wurtzite aluminium nitride (space group P63mc), pair made of an Y-on-Al substitution and a native N interstitial, charge 0, spin 1/2, about Cs symmetry, nucleus: Al with 5 N at 1.88 to 1.91 Å, 1.9 Å from the atom with the most spin; r²SCAN on HSE06 geometries (remark: the isotropic part lacks core polarization); ²⁷Al Fermi contact coupling A_iso: -12.3 MHz; b(²⁷Al) = (A∥ − A_iso)/2: 0.95 MHz
alpha-aluminium oxide, pair made of a C-on-O substitution and a Ca-on-Al substitution, charge 0, spin 1/2, about C1 symmetry, nucleus: Al with 6 O at 1.84 to 2.02 Å, 2.56 Å from the atom with the most spin; r²SCAN on HSE06 geometries (remark: this charge is never the stable one; the isotropic part lacks core polarization); ²⁷Al Fermi contact coupling A_iso: 18.7 MHz; b(²⁷Al) = (A∥ − A_iso)/2: 1.38 MHz